Calculated properties

Formula  Symmetry  System  Functional  Remark  Result
Hf4S3Se4Te  No. 156  substitutional Zr on the Hf site (Zr_Hf) (site 2 of 4), doped with 6.25% zirconium  HSE06+D3(BJ)  doubtful: the k-mesh, or the interpolation on it, may be too coarse  density of states within about 0.4 eV of the Fermi level 0.117 states/eV per atom
CaBa2GeTe4  No. 10  -  PBEsol  -  hole mass (harmonic mean over directions) 0.417 m_e
CdHg2SeTe2  Cmc21  (100) surface, 13.5 Å film  LDA  -  calculated band gap 0.64 eV
Ta3TiC4  R-3m  -  r2SCAN+SOC  doubtful: it includes the strain energy of another functional's geometry  formation energy -0.84 eV/atom